According to r2SCAN+rVV10, averaged at 300 K, Ag2TeBr6 [C2/m] has a mean hole effective mass mh* of 2.18 mₑ.
According to r2SCAN, for the best-conducting or the mean polarisation, AuO2 [P42/mnm] has an energy of the first plasmon for the polarisation of highest conductivity or averaged over polarisations of 8.39 eV.